DFT results

2L-SnS2 (antiparallel, AbC AcB → AbC BaC sliding), vertical pressure P_z = 1 GPa, site labels in bottom-up order, uppercase anions by rev-vdW-DF2 (remark: not checked against measurements) => peak interlayer shear stress 601 MPa
two-layer MoSSe stack with atomic planes Se, Mo, S, S, Mo, Se from bottom to top, under interlayer sliding from AbA BcB into AbA CaC stacking, vertical pressure P_z = 4 GPa, site labels in bottom-up order, uppercase anions by r2SCAN+rVV10 (remark: not checked against measurements) => peak interlayer shear stress 1127 MPa, 2D elastic constant C11 of one layer 132.2 N/m, 2D elastic constant C12 of one layer 31.5 N/m
antiparallel bilayer of CdI2-type ZnCl2 on PtS2 sliding from AbC AcB to AbC BaC stacking, site order bottom to top, uppercase = anion, coherently strained layers by DFT-LDA (remark: not checked against measurements) => peak interlayer shear stress (out of AbC BaC stacking) 277 MPa
SnSSe on SnS2 with the S plane at the interface (S-Sn-Se upward), sliding from AbC AcB to AbC BaC stacking, site order bottom to top, uppercase = anion, coherently strained layers by DFT-LDA (remark: not checked against measurements) => peak interlayer shear stress (out of AbC BaC stacking) 551 MPa
antiparallel bilayer of H-WTe2 on ZrS2 sliding from AbC AcA to AbC BaB stacking, site order bottom to top, uppercase = anion, coherently strained layers by r2SCAN+rVV10 (remark: not checked against measurements; rough, as the gap is nearly or fully closed) => peak interlayer shear stress (out of AbC AcA stacking) 523 MPa